According to r2SCAN meta-GGA, a Zn atom (neighbours O at 1.94, 1.95, 2.03 and 2.04 Å; H at 1.85 Å; nearest metal In at 2.85 Å; 1.85 Å from the defect) at interstitial H (charge 0; as H on metal; nearest metals Zn at 1.8 Å, Zn at 2.0 Å, In at 2.3 Å, In at 3.0 Å and Zn at 3.1 Å) in amorphous In-Zn oxide (In:Zn = 1:3) (remark: a learned potential made the glass; the structure isn't a minimum in HSE06; this form is never the stable one in HSE06) has a net s spin on the atom (in its PAW sphere) of -0.009 electrons, a net p spin on the atom (in its PAW sphere) of -0.004 electrons and a net d spin on the atom (in its PAW sphere) of 0.049 electrons.

At the B2GP-PLYP-D3(BJ)//ωB97X-D3(BJ) level, the gas-phase dissociative electron attachment e⁻ + SiMeI2 → SiI2⁻ + CH3 (remark: not checked against measurements) shows a thermochemical threshold energy at 0 K of 0.37 eV.

At the HSE06 hybrid DFT level, the Ta interstitial in 2H-MoSe₂ (remark: a lower state may be missing; spin-orbit coupling matters here, and is left out; less sure for a partly filled d or f shell; this method missed its lab check) shows a transition level above valence band (+2/-1) of 0.93 eV and a transition level below conduction band (+2/-1) of 0.49 eV.

According to transition-state theory on RPBE//r²SCAN+rVV10, the etch step *RhCl2 + *Cl → RhCl3(g) (the Rh is an adatom, and takes Cl from the terrace) on Rh(111) with 4.0 Cl per nm² on its terrace (0.99 nm² cell) (remark: not checked against measurements; a higher saddle may lie on the way; its electronic state is in doubt; r2SCAN+rVV10's magnetism here may be an artefact; the products lie above the transition state) has a log10 of the rate constant of crossing the barrier in s⁻¹ (25 °C) of 7.8, a log10 of the rate constant of crossing the barrier in s⁻¹ (250 °C) of 9.9 and a log10 of the rate constant of crossing the barrier in s⁻¹ (600 °C) of 11.0.

According to PBEsol ΔSCF on r²SCAN geometries, the Pt interstitial in alpha-Al₂O₃ (charge 0, atom: Pt with 3 O at 1.91 to 2.37 Å and 4 Al at 2.20 to 2.43 Å, part of the defect) (remark: such values missed their lab check, which had only other elements) has a core-level Pt 4f binding-energy shift (relative to Pt on Al's site at charge +1) of -4.25 eV.

At the rev-vdW-DF2 level, the reaction of adsorbed Ti(NH₃)I₄ to give adsorbed Ti(NH₂)(HI)I₃ on a slab of TiN(100) terminated by N/Ti (remark: this method puts whole depositions too far uphill; a pose with a barely broken bond is lower) shows a reaction energy (each species adsorbed separately) of 2.17 eV.

At the r²SCAN+rVV10 level, the reaction O-H* + O-Hf(NEtMe)3* → (O)2Hf(NEtMe)2* + HNEtMe (later ligand exchange; following O-H* + Hf(NEtMe)4 → O-Hf(NEtMe)3* + HNEtMe; the grafted Hf is bonded to two O of the surface) on amorphous InGaZnO4 with 6.9 OH per nm² (1.16 nm² cell) (remark: this method missed its lab check on barriers; a higher saddle may lie on the way; may be largely strain; one patch of a glass that a learned potential made; other bonds change too) shows an overall barrier (largest rise from any state to a later one, desorption included) of 2.41 eV.

According to TASK, V_O with NH added, near the amorphous Al₂O₃/amorphous InGaZnO₄ interface (0.2 Å into the amorphous InGaZnO4 from interface 1) (remark: one site in one model; shallow levels aren't counted; the passivant doesn't stay bonded at the defect; includes a wider rearrangement of the stack) has a stable charge with the Fermi level at the VBM of amorphous InGaZnO4 of 4 e and a stable charge with the Fermi level at the CBM of amorphous InGaZnO4 of 0.00 e.

According to HSE06 hybrid DFT, vacant O site in amorphous Ga₂O₃ (180-atom sample no. 2) (remark: a learned potential made the glass; not checked against measurements) has a long-range migration barrier from the deepest site (charge +2) of 1.84 eV.

At the RPBE on r²SCAN geometries level, vacancy-assisted Ag migration in cubic HfN [Fm3̄m] (on N's site, paired with a vacancy of N) (remark: not checked against measurements; activation energies built on it missed their lab check) shows a migration barrier (in all three dimensions) of 2.97 eV and a top of the highest hop in which the guest moves (above the lowest guest-vacancy pair) of 2.85 eV.

At the ωB97M-V//ωB97X-D3(BJ) level, the gas-phase unimolecular decomposition of the SnHI₂ cation to SnHI + I⁺ (remark: not checked against measurements) shows a dissociation energy at 0 K of 3.99 eV.

At the r²SCAN+rVV10+SOC level, N-site Cr substitutional in a freestanding hexagonal BN sheet (remark: such values missed their lab check) shows a transition level above valence band (+2/+1) of -1.35 eV, a transition level relative to the vacuum level (+2/+1) of -7.39 eV, a transition level above valence band (+1/0) of 1.08 eV, a transition level relative to the vacuum level (+1/0) of -4.96 eV, a transition level above valence band (0/-1) of 3.95 eV and a transition level relative to the vacuum level (0/-1) of -2.09 eV.

At the rev-vdW-DF2//r²SCAN+rVV10 level, the reaction C4H10O3P* + H2O → BuPO3H2 + OH* at a full inhibitor layer of butylphosphonic acid (bound by BuPO3H2 → PC4H10O3* + ½ H2; 5.4 per nm²) on bare W(110) (1.48 nm² cell) (remark: r2SCAN+rVV10 missed its lab check on layers' densities and losses) shows an activation barrier (from the adsorbed state) of 1.09 eV, a transition-state energy (relative to the separated reactants) of 0.94 eV and a reaction energy (from the separated reactants to the separated products, with the surface annealed) of 1.22 eV.

According to rev-vdW-DF2, CH(ads) on Ti₅Si₃(0001), mixed Si–Ti termination (1.44 nm² cell) (remark: the surface itself rearranges; the program warned about an electronic state) has a work function (9.7 per nm²) of 3.79 eV and a mean Bader charge per adsorbate (9.7 per nm²) of -1.56 e.

At the ωB97M-V/SMD//B3LYP-D4 with 12 explicit outer waters level, C₇H₅NO₄ in aqueous solution (singlet, protonated at carboxyl O ×2; ligand, in any protonation state: dipicolinate) shows a mean total intrinsic atomic orbital charge on the outer waters of 0.08 e.

According to one-shot HSE06 on r²SCAN+rVV10 orbitals and geometries, a polar o-phase (Pca21) HfO₂ (100) film with 2 layers of metal ions and vacuum on both sides (polar axis c, with 2 × (O replaced by 2 F) on each face per 25 Å² cell) (remark: not checked against measurements; rough, as the bare film leaves this phase) has an energy change from the bare film (per O replaced by 2 F, taking up HF and giving off H2O, negative if favorable) of -1.874 eV.

According to r²SCAN+rVV10 with HSE06 band edges, a Ti substitutional on In in cubic ordered In₀.₇₅Al₀.₂₅As [P4̄3m] (an ordered alloy) (remark: spin-orbit coupling matters here, and is left out; less sure for a partly filled d or f shell; this method missed its lab check) has a transition level above valence band (+1/0) of 0.70 eV and a transition level below conduction band (+1/0) of 0.33 eV.

According to detailed balance with unit sticking on RPBE//rev-vdW-DF2, AlCl on the mixed aluminum/nickel-terminated NiAl (110) surface (remark: the same calculation in rev-vdW-DF2 missed its lab check on binding energies) has a log10 of the desorption rate constant in s⁻¹ (200 °C) of -4.9, a log10 of the desorption rate constant in s⁻¹ (300 °C) of -1.3 and a log10 of the desorption rate constant in s⁻¹ (400 °C) of 1.1.

At the RPBE//rev-vdW-DF2 level, C adatom overlayer on Ir(111) (1.03 nm² cell) shows a mean formation energy per adsorbate (1.0 per nm², against CH4(g) and H2(g)) of 1.74 eV, a mean formation energy per adsorbate (3.9 per nm², against CH4(g) and H2(g)) of 1.87 eV, a mean formation energy per adsorbate (5.8 per nm², against CH4(g) and H2(g)) of 2.10 eV, a mean formation energy per adsorbate (6.8 per nm², against CH4(g) and H2(g)) of 2.21 eV, a mean formation energy per adsorbate (7.8 per nm², against CH4(g) and H2(g)) of 2.35 eV and a mean formation energy per adsorbate (9.7 per nm², against CH4(g) and H2(g)) of 2.62 eV.

According to PBE0-D3(BJ)//ωB97M-V, the gas-phase reaction RuCpEt(CO)2 + NH3 → RuEt(NH2)(CO)2 + CpH (remark: not checked against measurements; the saddle lies below the separated products; the barrier from the reactants' complex may be much higher) has an activation enthalpy at 298 K (one step, from separated reactants) of 149.4 kJ/mol.

At the r²SCAN-D4//ωB97X-D3(BJ) level, the gas-phase dissociation PMe2(NHMe) → PMe(NHMe) + CH3 (remark: not checked against measurements) shows a bond dissociation energy at 0 K of 2.64 eV.

According to ωB97M-V//ωB97X-D3(BJ), gaseous BCl2(StBu) (name: (tert-butanethiolato)dichloroborane) has a S 3p share of the orbital emptied by vertical ionization of 75 %, a Cl 3p share of the orbital emptied by vertical ionization of 12 %, a B 2p share of the orbital emptied by vertical ionization of 5 %, a C 2p share of the orbital emptied by vertical ionization of 4 % and a root-mean-square radius of the orbital emptied by vertical ionization of 1.7 Å.

At the harmonic transition-state theory on r²SCAN+rVV10//rev-vdW-DF2 level, the reaction Mo(CH2CHCH2)Cp(CO)2* → Mo(CH2CHCH2)(CO)2* + (Cp)* on Mo(110) (remark: the same calculation in rev-vdW-DF2 missed its lab check on barriers; it probably has a faster way to split; DFT didn't follow the whole path) shows a log10 of the forward rate constant in s⁻¹ (200 °C) of -2.9, a log10 of the forward rate constant in s⁻¹ (300 °C) of 0.0, a log10 of the forward rate constant in s⁻¹ (400 °C) of 2.0, a log10 of the backward rate constant in s⁻¹ (300 °C, per site at unit coverages) of -6.5 and a log10 of the reaction probability per collision from the gas (300 °C) of 0.0.

At the r²SCAN+SOC level, orthorhombic BaRhIn₂ [Cmcm] (r2SCAN structure, axes a < c < b) shows a mean Fermi velocity of 5.93 ×10⁵ m/s.

According to r2SCAN meta-GGA, an O atom (bonded to 2 Ga and 1 Zn; 2.59 Å from the defect) at interstitial H (charge -1; as H on metal; nearest metals Zn at 1.6 Å, In at 2.1 Å, Zn at 2.5 Å, Ga at 2.5 Å and Zn at 3.2 Å) in amorphous In-Ga-Zn-O (In:Ga:Zn = 2:1:2) (remark: not checked against measurements; a learned potential made the glass; usually not the lowest form at this charge; includes a lasting rearrangement of the glass; without the cell's charged background, about 0.2 eV higher per unit of positive charge; with the core hole its sign may differ) has an initial-state O 1s binding-energy shift (relative to its element's mean in the defect-free film) of 0.36 eV and an initial-state O 1s binding-energy shift (relative to the same atom without the defect) of -0.05 eV.

According to r2SCAN meta-GGA, He trapped at a vacancy in Cu [Fm-3m] (vacancies in equilibrium, under 1 bar of He, if no compound forms) (remark: not checked against measurements) has a log10 of the solubility in He atoms per host atom (100 °C) of -43.2, a log10 of the solubility in He atoms per host atom (400 °C) of -26.6 and a log10 of the solubility in He atoms per host atom (800 °C) of -18.8.

According to r²SCAN+rVV10, HNMe2 adsorbed on hydroxylated bixbyite Y2O3(111), with 3.1 bridging OH per nm² (coverage 0.52 per nm², intact) (remark: not checked against measurements) has an adsorption energy (negative if bound) of -1.08 eV.

According to ωB97M-V//ωB97X-D3(BJ), gaseous SiMe3(O2CH) (name: (formato)trimethylsilane) has a change in the cation's energy on relaxing from the neutral's geometry of -1.23 eV.

According to r2SCAN meta-GGA, the Σ51 (117)[1-10] symmetric tilt grain boundary in diamond-cubic Ge (remark: may depend on the cell's size) has a shortest Ge-Ge distance of 2.40 Å.

According to DFT-LDA, rutile-type TiO₂ ((110) film strained 25% of the way to the lattice of RhO2, space group Cmmm, the ideal rutile cell's axes a ≤ b) (remark: not checked against measurements) has a lattice constant a of 4.527 Å, a lattice constant b of 4.527 Å, a lattice constant c of 2.955 Å, a volume per formula unit of 30.27 Å³ and a largest deviation of a cell angle from 90° of 0.2 degrees.

At the HSE06 (relaxed in HSE06) + transition-state theory with r²SCAN prefactors level, oxygen vacancy in 2:1:3 amorphous In-Ga-Zn oxide (In:Ga:Zn cation ratio) (162-atom sample no. 6) (remark: a learned potential made the glass; not checked against measurements) shows a log10 of the defect's diffusivity in cm²/s (charge +2, at 100 °C) of -18.9, a log10 of the defect's diffusivity in cm²/s (charge +2, at 200 °C) of -15.2, a log10 of the defect's diffusivity in cm²/s (charge +2, at 300 °C) of -12.8 and a log10 of the defect's diffusivity in cm²/s (charge +2, at 400 °C) of -11.2.

According to r²SCAN+rVV10, perovskite CaTiO3 with 6 Zr for Ti in 8 formula units (one quasi-random cell, stress-free) (remark: not checked against measurements) has an energy relative to 0.25 perovskite CaTiO3 + 0.75 perovskite CaZrO3 of 60.2 meV per formula unit.